Computed values

- Ca3BAsO3 (P6_3/mmc): DFT-PBEsol (remark: without LO-TO splitting) highest phonon wavenumber at q = 0 (without LO–TO splitting) 1286 cm-1
- Hf2N (Pnnm): DFT-HSE06 (remark: doubtful: it includes the strain energy of another functional's geometry) E_form -1.3 eV atom⁻¹
- La2Sn2S3OCl2 (Pm), on the lattice of La2Pb2S3OCl2: DFT-PBEsol lowest q = 0 optical phonon frequency ν_opt (minus sign if imaginary) 32.35 cm-1, relative permittivity ε_r (electronic contribution, averaged over directions) 5.186, directionally averaged long-wavelength refractive index 2.277
- Ge2BiGaTe5 (Cm): DFT-PBEsol lowest q = 0 optical phonon frequency ν_opt (minus sign if imaginary) -83.69 cm-1
- Sr4SSe3 (Cmmm): PET-OMat-S (machine-learned potential) G_VRH 28.28 GPa, VRH-averaged elastic modulus E 69.41 GPa, Poisson's ratio from the Hill-averaged bulk and shear moduli 0.227, polycrystalline P-wave velocity 4.354 km s⁻¹, transverse wave speed c_T in a polycrystalline solid 2.587 km s⁻¹, Debye temperature derived from elastic moduli 273.2 K
- K2NiF4-type Ca2SiO4, -1% (100) biaxial strain: DFT-r2SCAN lowest q = 0 optical phonon frequency ν_opt (minus sign if imaginary) 206.0 cm-1, relative permittivity ε_r (electronic contribution, averaged over directions) 3.500, directionally averaged long-wavelength refractive index 1.871; vs experimental value: unstrained Ca2SiO4 (β (larnite), P21/c): refractive index = 1.715 (at 589 nm)
- Ba2YO3F (P4/nmm): r2SCAN+D3(BJ)-ATM (remark: doubtful: it includes the strain energy of another functional's geometry) E_form -3.5 eV atom⁻¹
- trigonal Cs3Bi2Br9, -3% (0001) biaxial strain: DFT-PBEsol E_strain 5.172 meV/atom, average in-plane stress (tensile positive) -0.794 GPa
- Ca2ZnWO6 (I4/m): PET-MAD-S 1.6 (machine-learned potential) (remark: without LO-TO splitting) highest phonon wavenumber at q = 0 (without LO–TO splitting) 843 cm-1
- Hf2SnGeO8 (Cmm2): DFT-PBEsol lowest q = 0 optical phonon frequency ν_opt (minus sign if imaginary) 83.18 cm-1, relative permittivity ε_r (electronic contribution, averaged over directions) 4.743, lattice thermal conductivity at 300 K, averaged over x, y and z 11.16 W/m·K, directionally averaged lattice thermal conductivity at 300 K without isotope scattering 11.26 W/m·K, directionally averaged long-wavelength refractive index 2.178
- HfZrRu2Sb2 (P-4m2), -1.2% uniaxial strain along [110]: optB88-vdW electronic DOS in a window of about ±0.2 eV centered on the Fermi energy 1.358 states/eV per atom, E_strain 1.328 meV/atom, stress along the uniaxial loading direction (positive for tension) -1.728 GPa
- Y3GaN (Pm-3m): rev-vdW-DF2 volume per atom 21 A^3/atom